DFT results

crystal & space group & system & method & calculated electronic band gap [eV] & measured \\
\hline
Cs2FeGaS4 & C2 & +3% biaxial strain in the (001) plane, other dimensions held & LDA & 0.47 & - \\
tin cadmium oxide (SnCdO2) & Cm & - & PBE+D3(BJ) & 0.87 & - \\
YNbO4 & P21/c & -1% biaxial strain in the (100) plane & HSE06@PBE & 4.17 & unstrained YNbO4 (C2/c): band gap = 4.1 eV \\
NbMoRu6 & P4/mmm & - & rev-vdW-DF2 & 0.00 & - \\
wurtzite gallium(III) arsenide & P6_3mc & - & GW (G₀W₀@PBE) & 1.18 & GaAs (F-43m): band gap = 1.42 eV (300 K, bulk) \\
WMoS2Se2 & - & two-dimensional crystal, biaxial strain ε∥ = +1.6% & GFN1-xTB (tight binding) & 1.41 & - \\
gallium aluminum arsenide (GaAl3As4) & Cm & under +4.5% shear between [001] and [010] & revPBE+D3(BJ) & 1.02 & unstrained Ga0.25Al0.75As (alloy, F-43m): band gap = 2.0 eV (300 K, indirect, Schottky barrier photoresponse) \\
gallium scandium oxide (GaSc3O6) & Cm & - & PBE & 3.64 & - \\
iron platinum boride (FePtB) & Ima2 & - & LDA & 0.00 & - \\
sodium orthothiostannate & P-42_1c & +1% axial strain in the [110] direction & HSE06@PBE & 3.04 & unstrained Na4SnS4 (tetragonal, second modification): band gap = 3.25 eV \\
InGaPAs & P3m1 & - & GW (G₀W₀@PBE) & 0.81 & - \\
SiGe & Cc & - & PBE0@PBE & 1.61 & Si0.5Ge0.5 (alloy, amorphous): optical gap = 1.45 eV (film, hydrogenated a-Si,Ge:H, about 50 at.% Ge, glow discharge, Tauc plot) \\
scandium yttrium gallium nitride (Sc2YGa3N6) & Pm & - & PBEsol & 1.06 & - \\
PbSiSb2 & P3m1 & fixed PbSiBi2 cell & PBE & 0.00 & - \\
barium titanium lead oxide (Ba3Ti2PbO9) & Amm2 & at 16 gigapascals & mBJ & 2.71 & - \\
Pt6PbSi2 & P-6 & - & SCAN & 0.00 & - \\